DFT results

Q: What does HSE give for the (1 0 0) surface of NaBGeO4 in #82 (9.6 Å thin film)?
A: The surface energy σ is 1.45 J m-2.

Q: What does r²SCAN give for the (1 0 0) surface of Co2Pd6Ni in #69 (3.8 Å thin film)?
A: The magnetization M is 0.81 Bohr magnetons per atom.